Within HSE, C-face 3C-SiC(111) with 1/3 ML each of CN, F and P under −1% strain is found to have an ionization potential (IP) of 9.92 eV and a vacuum level relative to the conduction band minimum of 7.76 eV.

the silicon (111) surface strained by −2% with iodine on two-thirds of its sites and fluorine on the rest was studied in VASP (HSE06), where its ionization potential (IP) equals 5.50 eV.

Within HSE, the (111) diamond surface with 2/3 ML F and 1/3 ML H coverage at a strain of −1.5% is found to have an ionization potential (IP) of 7.22 eV and a vacuum level relative to the conduction band minimum of 1.87 eV.

⅓ CH3 + ⅓ Cl + ⅓ H on Si(111) at +2.5% strain was studied in HSE, where its ionization potential (IP) equals 5.12 eV and its vacuum level relative to the conduction band minimum equals 4.16 eV.